DFT results

Task: estimate the SOGGA result for NiPdGe [P-62m].
Answer: DOS near EF (about ±0.4 eV) 0.476 states/eV per atom and mixing energy relative to Pd2Ge and Ni2Ge in the P-62m structure 92.09 meV/atom

Q: What does DFT-HSE06 give for a (110)-oriented triclinic Cl6 Hg1 K2 Mn1 surface [P-1] (3.6 Å film) (remark: not the ground state)?
A: The largest single-site spin moment (m_max) is 4.533 μ_B.

Task: estimate the DFT-HSE06 result for tetragonal Ba1 Ge1 Sn2 [I-42m].
Answer: compression modulus 38 GPa

Q: What does WC give for a Mg atom occupying a Co lattice site in Heusler NbCo2Al (25% Mg)?
A: The DOS near EF (about ±0.4 eV) is 0.709 states/eV per atom, the spin polarization near the Fermi level is -15.55 %, the total spin magnetic moment of the cell is 2.035 μ_B and the largest single-site spin moment (m_max) is 1.101 μ_B.

Task: estimate the DFT-r2SCAN result for a (100)-oriented tetragonal Fe1 Pd4 Pt4 surface [I4/mmm] (8.2 Å film).
Answer: total magnetic moment per atom 0.78 Bohr magnetons per atom

Task: estimate the DFT-r2SCAN result for a Zn atom occupying a Ge lattice site in tetragonal Al4 Ge1 Pt3 Sr2 [P-4m2] (1 in 4) (remark: doubtful).
Answer: substitution energy E_sub 0.06 eV

Task: estimate the DFT-r2SCAN result for the (11-20) surface of RhPtCu2 [R3m] (5.3 Å film).
Answer: DOS near EF (about ±0.2 eV) 1.113 states/eV per atom

Task: estimate the DFT-HSE06 result for a neutral Ga vacancy (site 5 of 5) in Ga8PAs7 [Pmm2] (32-atom cell).
Answer: computed widest band gap in the vicinity of the Fermi level 0.779 eV and computed HOMO-LUMO energy gap ΔEHL 0.000 eV